Crystal & Space group & Functional & Remark & Result \\
\hline
thulium ruthenium boride (TmRu$_3$B$_2$) & P6/mmm & r2SCAN & 4f moments left out & net magnetization 0.00 μ_B/atom \\
AlO$_3$Si & P$\bar{3}$1m & r2SCAN+rVV10 & - & shear modulus G 97 GPa; Young's modulus 243 GPa \\